First-principles data

Boltzmann equation in r²SCAN+U gives NiTeO3 (Pnma) (temperature: 600) (remark: without scattering by spins) a mean lattice thermal conductivity at 600 K by the Boltzmann equation in r2SCAN+U of 2.44 W/(m K), a lattice thermal conductivity in its worst direction at 600 K by the Boltzmann equation in r2SCAN+U of 2.30 W/(m K) and a ratio of the best direction's lattice thermal conductivity to the worst's at 600 K by the Boltzmann equation in r2SCAN+U of 1.17.
Boltzmann equation in r²SCAN+U predicts that CuNiV4O12 (P-1) (temperature: 600) (remark: without scattering by spins) has a mean lattice thermal conductivity at 600 K by the Boltzmann equation in r2SCAN+U of 2.58 W/(m K), a lattice thermal conductivity in its worst direction at 600 K by the Boltzmann equation in r2SCAN+U of 1.57 W/(m K) and a ratio of the best direction's lattice thermal conductivity to the worst's at 600 K by the Boltzmann equation in r2SCAN+U of 2.26.